Ba2Sr2BiSbTe (space group Pmc21) was studied in r2SCAN+rVV10, where its bulk modulus B equals 28 GPa.
V4CrB4 (space group I4/mmm) was studied in DFT (r2SCAN), where its bulk modulus B equals 266 GPa.
Within DFT (r2SCAN), F2 Sr1 (space group P6₃mc) is found to have a bulk modulus B of 46 GPa. When F2 Sr1 (Fm-3m) is measured, the bulk modulus is 69.9 GPa.
Within DFT (r2SCAN), B4 Ta1 Ti1 (space group P6/mmm) is found to have a bulk modulus B of 288 GPa.
Hf2 O3 (space group P4̄m2) was studied in DFT (r2SCAN), where its bulk modulus B equals 260 GPa.
Ge2 Mn2 Nb1 Ti1 (space group P6̄2m) was studied in DFT (r2SCAN), where its bulk modulus B equals 134 GPa.
Cr1 F7 O2 Tc2 (space group C2/c) was studied in r2SCAN+U, where its bulk modulus B equals 38 GPa.
Within DFT (r2SCAN), low-temperature Mn₄Al₁₁ is found to have a bulk modulus B of 93 GPa.